1. ordered TiS₁.₅Se₀.₅, sheet, -2% uniaxial strain along a shortest lattice vector: revPBE valence band maximum below the vacuum level 5.8 eV
2. ordered GeS₀.₅Se₀.₅, sheet: r2SCAN meta-GGA valence band maximum below the vacuum level 4.5 eV
3. SnZnO2, sheet: GGA-PBEsol (remark: doubtful) valence band maximum below the vacuum level 6.7 eV
4. SnPtS₄, sheet, +2% biaxial strain in its plane: HSE06@PBE valence band maximum below the vacuum level 6.9 eV
5. In2SeS, sheet: GGA-PBE (remark: doubtful) valence band maximum below the vacuum level 6.4 eV
6. Bi2S3, sheet, -1% biaxial strain in its plane: DFT-LDA valence band maximum below the vacuum level 6.5 eV
7. MoSeTe, sheet, -2.4% biaxial strain in its plane: r2SCAN meta-GGA (remark: doubtful) valence band maximum below the vacuum level 5.7 eV
8. ordered HfSe₁.₅S₀.₅, sheet: HSE06@PBE valence band maximum below the vacuum level 6.0 eV
9. Sb₂OTe₂, sheet, -1.5% biaxial strain in its plane: PBE+D3(BJ) valence band maximum below the vacuum level 4.6 eV
10. NiBr₂, sheet: GGA-PBE valence band maximum below the vacuum level 6.0 eV
11. Bi₂Te₃, sheet, +1% biaxial strain in its plane: PBE0@PBE valence band maximum below the vacuum level 6.0 eV
12. CoCl₂, sheet, +1.2% biaxial strain in its plane: HSE06 hybrid DFT valence band maximum below the vacuum level 8.3 eV
13. ordered SnSe₀.₅Te₀.₅, sheet: GGA-PBEsol valence band maximum below the vacuum level 4.0 eV
14. Sn2SbPCl2, sheet, on the lattice of Sn2AsPCl2: r2SCAN meta-GGA (remark: doubtful) valence band maximum below the vacuum level 5.0 eV
15. W2Se3S, sheet, +2% biaxial strain in its plane: r2SCAN+rVV10 (remark: doubtful) valence band maximum below the vacuum level 5.7 eV
16. As2Se3, sheet: HSE06+D3(BJ) valence band maximum below the vacuum level 5.4 eV
17. PbO, sheet, +0.5% biaxial strain in its plane: GGA-PBEsol valence band maximum below the vacuum level 4.8 eV
18. GaS, sheet, +0.8% uniaxial strain in its plane, at right angles to a shortest lattice vector: revPBE+D3(BJ) valence band maximum below the vacuum level 6.2 eV
19. SnSe₂, sheet, +2.4% uniaxial strain in its plane, at right angles to a shortest lattice vector, other dimensions held: GGA-PBE valence band maximum below the vacuum level 6.1 eV
20. Ge₂SiP₃, sheet, +3% biaxial strain in its plane: GGA-PBE valence band maximum below the vacuum level 5.6 eV
21. ordered ZrSe₁.₅S₀.₅, sheet, -3% biaxial strain in its plane: MS2 valence band maximum below the vacuum level 5.7 eV
22. ZrPtS₃Se, sheet: GGA-PBE (remark: doubtful) valence band maximum below the vacuum level 6.2 eV
23. ZrSnS₂Se₂, sheet, -2% uniaxial strain along a shortest lattice vector: HSE03 (remark: doubtful) valence band maximum below the vacuum level 6.4 eV
24. ZrO₂, sheet: HSE06 hybrid DFT valence band maximum below the vacuum level 8.9 eV
25. ordered W₀.₅Mo₀.₅O₃, sheet, +1.5% biaxial strain in its plane: LAK (remark: doubtful) valence band maximum below the vacuum level 8.1 eV
26. BiInTe3, sheet: r2SCAN+D3(BJ) (remark: doubtful) valence band maximum below the vacuum level 5.4 eV
27. V₂O₅, sheet: HSEsol valence band maximum below the vacuum level 9.9 eV
28. CdAs2SnS6, sheet, on the lattice of CdP2SnS6: optB88-vdW valence band maximum below the vacuum level 6.1 eV
29. InTe, sheet: WC valence band maximum below the vacuum level 5.4 eV
30. SnS₂, sheet: PBE+D3(BJ) valence band maximum below the vacuum level 6.7 eV
31. ordered W₀.₅Mo₀.₅S₂, sheet: MS2 valence band maximum below the vacuum level 6.0 eV
32. CaH₄ZnO₄, sheet, +1% biaxial strain in its plane: WC valence band maximum below the vacuum level 4.4 eV